Computed values

- ZrNb₃Ti₄Ge₄ (Amm2, no. 38): OFR2 density of states within about 0.4 eV of the Fermi level 0.680 states/eV per atom
- Ti₂TaMoNb₂C₆ (C2, no. 5): r²SCAN lattice constant a 5.395 Å, lattice constant b 9.353 Å, lattice constant c 5.396 Å, density 8.155 g/cm³, mean distance to the nearest neighbour 2.184 Å, β of the conventional cell 109.4 °